Computed values

formula	case	theory	remark	isotropic La-139 hyperfine coupling of the atom with the most spin (charge state +1) [MHz]
V_O near the a-La2O3/a-SiO2 interface	within a-La2O3, 1.5 Å beyond interface 2, first shell of 4 La	HSE06	one site in one model; this method missed its lab check	581.4